Task: estimate the PBEsol+DMFT result for Co3N in P6322.
Answer: largest screened d-shell local moment in the paramagnetic phase 0.562 Bohr magnetons and maximum equal-time d-shell moment 1.574 Bohr magnetons

Q: What does PBEsol+DMFT give for manganese substituting for iron in Fe2S2Tl in I4/mmm (substituted fraction x = 1/10)?
A: The largest screened d-shell local moment in the paramagnetic phase is 0.333 Bohr magnetons and the maximum equal-time d-shell moment is 2.084 Bohr magnetons.

Task: estimate the PBEsol+DMFT result for Mg2O4V in Fd-3m.
Answer: largest screened d-shell local moment in the paramagnetic phase 0.968 Bohr magnetons and maximum equal-time d-shell moment 1.523 Bohr magnetons

Task: estimate the PBEsol+DMFT result for a neutral phosphorus vacancy in MnNi5P in P4/mmm (28-atom supercell).
Answer: largest screened d-shell local moment in the paramagnetic phase 3.585 Bohr magnetons and maximum equal-time d-shell moment 3.740 Bohr magnetons

Q: What does PBEsol+DMFT give for titanium substituting for cadmium in stannite-type CdCu2SnTe4 (substituted fraction x = 1/4)?
A: The largest screened d-shell local moment in the paramagnetic phase is 1.565 Bohr magnetons and the maximum equal-time d-shell moment is 2.089 Bohr magnetons.

Task: estimate the PBEsol+DMFT result for the (010) Al2Fe3 surface in Fdd2 (d_slab = 6.1 Å).
Answer: largest screened d-shell local moment in the paramagnetic phase 1.974 Bohr magnetons and maximum equal-time d-shell moment 2.405 Bohr magnetons

Q: What does PBEsol+DMFT give for the (001) Co4Pt3 surface in I4/mmm (d_slab = 12.5 Å)?
A: The largest screened d-shell local moment in the paramagnetic phase is 1.267 Bohr magnetons, the maximum equal-time d-shell moment is 1.786 Bohr magnetons and the quasiparticle mass enhancement 1/Z is 3.021.

Task: estimate the PBEsol+DMFT result for CN6NbW6 in P3m1.
Answer: largest screened d-shell local moment in the paramagnetic phase 0.040 Bohr magnetons and maximum equal-time d-shell moment 1.585 Bohr magnetons

Task: estimate the PBEsol+DMFT result for a neutral cobalt vacancy (next to 4 Co and 8 Ni) in CoNi in Pmmn (24-atom supercell).
Answer: largest screened d-shell local moment in the paramagnetic phase 1.141 Bohr magnetons and maximum equal-time d-shell moment 1.716 Bohr magnetons

Task: estimate the PBEsol+DMFT result for Ba2NiBiO6 in I4/mmm.
Answer: largest screened d-shell local moment in the paramagnetic phase 0.233 Bohr magnetons, maximum equal-time d-shell moment 1.267 Bohr magnetons and quasiparticle mass enhancement 1/Z 1.421

Task: estimate the PBEsol+DMFT result for AlB4CrFe2 in Pmmm.
Answer: largest screened d-shell local moment in the paramagnetic phase 0.809 Bohr magnetons and maximum equal-time d-shell moment 1.917 Bohr magnetons

Task: estimate the PBEsol+DMFT result for HfTi2N2 in Immm.
Answer: largest screened d-shell local moment in the paramagnetic phase 0.087 Bohr magnetons, maximum equal-time d-shell moment 1.505 Bohr magnetons and quasiparticle mass enhancement 1/Z 1.143

Q: What does PBEsol+DMFT give for Co3Sn2Se2 in R-3m?
A: The largest screened d-shell local moment in the paramagnetic phase is 0.249 Bohr magnetons and the maximum equal-time d-shell moment is 1.397 Bohr magnetons.

Q: What does PBEsol+DMFT give for CaNiN (calcium nickel nitride) in P4_2/mmc?
A: The largest screened d-shell local moment in the paramagnetic phase is 0.187 Bohr magnetons and the maximum equal-time d-shell moment is 1.030 Bohr magnetons.

Task: estimate the PBEsol+DMFT result for nitrogen substituting for sulfur (4-fold site) in AgFe2S3 in Cmce (substituted fraction x = 1/12).
Answer: largest screened d-shell local moment in the paramagnetic phase 0.781 Bohr magnetons and maximum equal-time d-shell moment 1.999 Bohr magnetons

Q: What does PBEsol+DMFT give for a (10-11) film of HfB2 (hafnium diboride) (ca. 15 Å thick, outermost hafnium exchanged for vanadium)?
A: The largest screened d-shell local moment in the paramagnetic phase is 0.186 Bohr magnetons, the maximum equal-time d-shell moment is 1.838 Bohr magnetons and the quasiparticle mass enhancement 1/Z is 1.161.